ordered Sn₀.₆Ge₀.₄ (Cm), under +2.4% shear between [100] and [010] by r2SCAN => D(E) averaged from about 0.2 eV below to about 0.2 eV above E_F 0.397 states/eV per atom, ΔE vs. the undeformed cell 1.638 meV per atom, τ 0.794 GPa
Sc₂InS (R3̄m), uniaxially strained by +3% along [11̄00] by WC => D(E) averaged from about 0.2 eV below to about 0.2 eV above E_F 0.523 states/eV per atom, mean Fermi speed 3.754 10⁵ m/s
Rh₄Co₅Ni (P6̄m2) by LDA => D(E) averaged from about 0.2 eV below to about 0.2 eV above E_F 1.864 states/eV per atom, spin polarisation of the electronic states near the Fermi level -2.81 %, maximum atom-resolved spin moment 1.720 μ_B
MnS (manganous sulfide) (P6₃/mmc) by PBEsol (remark: not the ground state) => stiffness matrix element C12 95.86 GPa, stiffness matrix element C13 104.9 GPa, stiffness matrix element C33 277.4 GPa, stiffness matrix element C44 117.3 GPa, maximum atom-resolved spin moment 1.886 μ_B, Poisson's ratio (Voigt–Reuss–Hill average) 0.255; vs expt.: MnS (α, Fm-3m): ordered moment = 5 μB (for Mn, 4.2 K)
IrPd5Ni6 (Pmm2) by r2SCAN => D(E) averaged from about 0.4 eV below to about 0.4 eV above E_F 1.207 states/eV per atom, spin polarisation of the electronic states near the Fermi level -58.61 %, maximum atom-resolved spin moment 0.988 μ_B
C3H6N8 (P-1), +1% biaxial strain in the (001) plane by r2SCAN+D3(BJ) => distance from carbon to the furthest atom in its first coordination sphere 1.388 angstrom, ε_⊥ (normal to the (001) plane) -0.464 %
Ca₂Ni₂O₅ (P4/mmm), +3.6% biaxial strain parallel to (110) by PET-OMAD-S (machine-learned potential) => ΔE vs. the undeformed cell 22.36 meV per atom, average in-plane stress (σ_xx + σ_yy)/2 (tensile > 0) 8.643 GPa
CsHg₂P (I4₁/amd) by HSE06 => D(E) averaged from about 0.2 eV below to about 0.2 eV above E_F 0.426 states/eV per atom